DFT results

compound  system  method  remark  result
amorphous oxide of In and Ga in the atomic ratio 3:1  O atom (of those within 4 Å) whose 1s level changes most at an O vacancy (charge +2)  LAK with a full core hole on r2SCAN geometries  such values missed their lab check; a learned potential made the glass; some sites aren't minima in HSE06; some sites include a lasting rearrangement of the glass  O K-edge XAS onset shift vs. the same atom without the defect (mean of 35 sites) -0.18 eV; shift in the O K-edge onset energy relative to the same atom in the defect-free structure, lowest value among 35 sites -0.80 eV; change in onset energy of an atom's O K-edge absorption on introducing the defect, highest of 35 sites 0.61 eV; O K-edge onset shift std. dev. (1σ, 35 sites) 0.33 eV; site-averaged O K-edge onset shift ΔE_onset for O bonded to 2 In and 1 Ga (7 sites, relative to the same atom in the defect-free cell) -0.30 eV; site-averaged O K-edge onset shift ΔE_onset for O bonded to 2 In and 2 Ga (6 sites, relative to the same atom in the defect-free cell) -0.02 eV
amorphous InGaZnO_x (In/Ga/Zn molar ratio 1/1/2)  hydroxyl's O at interstitial H (charge +1)  r2SCAN with a full core hole  such values missed their lab check; a learned potential made the glass; some sites include a lasting rearrangement of the glass  site-averaged O K-edge onset shift ΔE_onset for O bonded to 1 Ga and 1 Zn (4 sites, relative to the same atom in the defect-free cell) 1.88 eV; site-averaged O K-edge onset shift ΔE_onset for O bonded to 2 In and 1 Zn (7 sites, relative to the same atom in the defect-free cell) 1.86 eV; site-averaged O K-edge onset shift ΔE_onset for O bonded to 1 In and 1 Ga (3 sites, relative to the same atom in the defect-free cell) 1.89 eV; site-matched ΔE_0 of the O K edge onset relative to the pristine host, averaged over 3 sites bonded to 1 In, 1 Ga and 1 Zn 2.12 eV; site-averaged O K-edge onset shift ΔE_onset for O bonded to 1 In and 2 Zn (9 sites, relative to the same atom in the defect-free cell) 1.96 eV; edge-onset shift of the O K-edge X-ray absorption, same atom with versus without the defect, mean over 3 sites bonded to 3 Zn 1.54 eV